## α-Al$_2$O$_3$ (R-3c), Y$_{Al}$-Y$_{Al}$, lowest-energy configuration for each charge state
HSE results
remark: the supercell may bias an open shell's anisotropy; not checked against measurements
transition level above the valence band top at a hydrostatic volume change of -1.5% (+1/0): 0.604 eV
transition level above the valence band top at a hydrostatic volume change of +1.5% (+1/0): 0.593 eV
transition level above the valence band top at -2% biaxial strain in the (001) plane (+1/0): 0.574 eV
transition level above the valence band top at +2% biaxial strain in the (001) plane (+1/0): 0.440 eV
transition level above the valence band top at -1% strain under uniaxial stress along [100] in the most favourable orientation (+1/0): 0.604 eV
transition level above the valence band top at +1% strain under uniaxial stress along [100] in the most favourable orientation (+1/0): 0.586 eV

## 4H-CSi, Ti$_{Si}$-F$_{C}$, lowest-energy configuration for each charge state
HSE results
remark: its two charges lie on unlike sites or axes; not checked against measurements
transition level above the valence band top at a hydrostatic volume change of -1.5% (+1/0): 2.048 eV
transition level above the valence band top at a hydrostatic volume change of +1.5% (+1/0): 1.945 eV
transition level above the valence band top at -2% biaxial strain in the (001) plane (+1/0): 1.568 eV
transition level above the valence band top at +2% biaxial strain in the (001) plane (+1/0): 2.175 eV
transition level above the valence band top at -1% strain under uniaxial stress along [100] in the most favourable orientation (+1/0): 1.897 eV
transition level above the valence band top at +1% strain under uniaxial stress along [100] in the most favourable orientation (+1/0): 2.023 eV

## HfO$_2$ (Pca2$_1$), Y$_{Hf}$-N$_{O}$, lowest-energy configuration for each charge state
HSE results
remark: the supercell may bias an open shell's anisotropy; not checked against measurements
transition level above the valence band top at a hydrostatic volume change of -1.5% (+1/0): 1.954 eV
transition level above the valence band top at a hydrostatic volume change of +1.5% (+1/0): 2.003 eV
transition level above the valence band top at -2% biaxial strain in the (001) plane (+1/0): 1.848 eV
transition level above the valence band top at +2% biaxial strain in the (001) plane (+1/0): 2.078 eV
transition level above the valence band top at -1% strain under uniaxial stress along [100] (+1/0): 1.927 eV
transition level above the valence band top at +1% strain under uniaxial stress along [100] (+1/0): 2.023 eV